Computed values

compound & symmetry & theory & remark & formation energy referenced to the P3m1 phases of MgZn$_5$O$_6$ and MgCd$_5$O$_6$ [meV/atom] \\
\hline
MgZnCd$_4$O$_6$ (magnesium zinc cadmium oxide) & P3m1 & AM05 & doubtful: it includes the strain energy of another functional's geometry & 26.05 \\